When monoclinic Al2Cu2Te3S [#5] is calculated with r2SCAN and r2SCAN+rVV10, the largest electro-optic tensor element r_ij is 2.25 pm/V, the (n³r)_max is 51.6 pm/V and the maximum n³r/ε with ε along the applied field is 5.17 pm/V. When hexagonal SrNaP [#189] is calculated with r2SCAN and r2SCAN+rVV10, the largest electro-optic tensor element r_ij is 2.80 pm/V, the (n³r)_max is 48.8 pm/V and the maximum n³r/ε with ε along the applied field is 3.22 pm/V.